DFT results

Within PBEsol, VTi2ZrN4 [#10] ((010) in-plane biaxial strain of -1%) is found to have a longest distance from Ti to its first shell of neighbours of 2.140 Å and a strain normal to the (010) plane of 0.682 %.
HfZrTiN3 [#44] ((001) in-plane biaxial strain of -0.8%) was studied in PBE, where its longest distance from Ti to its first shell of neighbours equals 2.223 Å and its strain normal to the (001) plane equals 0.590 %.